| Formula | Space group | Case | Functional | Remark | Result |
|---|---|---|---|---|---|
| Cu2PtCo(110) surface | P4mm | 3.8 Å film | HISS | doubtful | degree of spin polarisation around EF -13.67 % |
| MnCo2Sn | Fm-3m | - | DFT-PBEsol | doubtful | degree of spin polarisation around EF 48.82 % |
| Co2TiSi | - | slab cut parallel to the (110) plane, about 8 Å thick, with Rh for the outermost Co | DFT-r2SCAN | - | degree of spin polarisation around EF 2.64 % |
| Fe2Ba3O8 | R-3m | - | DFT-PBEsol | - | degree of spin polarisation around EF 43.80 %; largest atomic spin magnetic moment 2.138 μ_B |
| NiCoSi | Pnma | substitutional Mg impurity at the Si site, 1 in 8 | HSE12 | - | degree of spin polarisation around EF 1.87 % |
| RuCaO3 | R-3c | - | DFT-PBEsol | - | degree of spin polarisation around EF -1.02 % |
| PtCoO2 | R-3m | Ni substituting for Co, 25% Ni | DFT-HSE06 | - | degree of spin polarisation around EF 46.86 %; net spin magnetic moment per cell 1.494 μ_B; largest atomic spin magnetic moment 1.541 μ_B |
| TaEuBa2O6 | I4/m | - | DFT-r2SCAN | - | degree of spin polarisation around EF 100 % |
| AlB2-type HfB2 | P6/mmm | Mn substituting for Hf, 1 in 8 | OFR2 | doubtful | degree of spin polarisation around EF 33.32 % |
| NiAgCu4 | P-3m1 | (10-10) surface, 6.7 Å film | DFT-HSE06 | - | degree of spin polarisation around EF -7.05 %; largest atomic spin magnetic moment 0.900 μ_B |
| Mn4HfSc | F-43m | substitutional Re impurity at the Mn site, 1 in 16 | DFT-PBEsol | doubtful: the average over energy may be far from the value at the Fermi level itself, and can even change the other way | degree of spin polarisation around EF 22.97 % |
| Ni8N(111) surface | Fm-3m | 4.1 Å film | DFT-PBEsol | doubtful | degree of spin polarisation around EF -50.63 %; largest atomic spin magnetic moment 0.690 μ_B |
| In4Pd3Pt | R3 | substitutional Co impurity at the Pd site, 1 in 12 | DFT-r2SCAN | - | degree of spin polarisation around EF -9.69 %; net spin magnetic moment per cell 1.823 μ_B; largest atomic spin magnetic moment 1.802 μ_B |
| Al7Cu2Co5 | P4/mmm | substitutional Ir impurity at the Co site (site 2 of 3), 20% Ir | DFT-HSE06 | - | degree of spin polarisation around EF -3.78 %; net spin magnetic moment per cell 3.02 μ_B; largest atomic spin magnetic moment 1.128 μ_B |
| MnMoTa2(110) surface | P4/mmm | 6.6 Å film | HSEsol | doubtful | degree of spin polarisation around EF -15.05 % |
| In2Co(100) surface | Fddd | 3.9 Å film | DFT-HSE06 | doubtful | degree of spin polarisation around EF 10.70 % |
| Ti2VAu | P42/mmc | Mn substituting for Ti, 1 in 16 | HSEsol | - | degree of spin polarisation around EF 8.36 %; largest atomic spin magnetic moment 3.729 μ_B |
| Ni7W | P-6m2 | substitutional Mn impurity at the Ni site (site 3 of 3), 1 in 21 | DFT-r2SCAN | - | degree of spin polarisation around EF -24.32 %; largest atomic spin magnetic moment 3.411 μ_B |
| CrTa2S5Se | Cm | substitutional Bi impurity at the Se site, 1 in 4 | r2SCAN+D3(BJ) | doubtful: the average over energy may be far from the value at the Fermi level itself, and can even change the other way | degree of spin polarisation around EF -69.22 % |
| Ca2Ru2O7 | Fd-3m | Os substituting for Ru, 1 in 8 | DFT-PBEsol | - | degree of spin polarisation around EF -1.03 % |
| Co2FeSi | Fm-3m | Nb substituting for Fe, 1 in 8 | MVS | doubtful | degree of spin polarisation around EF 23.06 % |
| Bi2U(100) surface | P4/nmm | 4.4 Å film | DFT-PBEsol | not the ground state | degree of spin polarisation around EF 82.09 %; largest atomic spin magnetic moment 1.987 μ_B |
| CuPt2 | - | slab cut parallel to the (0001) plane, about 13 Å thick, with Ni for the outermost Pt | HSE12 | - | degree of spin polarisation around EF -0.54 %; largest atomic spin magnetic moment 1.012 μ_B |
| ErCuGe | P63mc | - | DFT-PBEsol | - | degree of spin polarisation around EF -89.48 %; largest atomic spin magnetic moment 2.617 μ_B |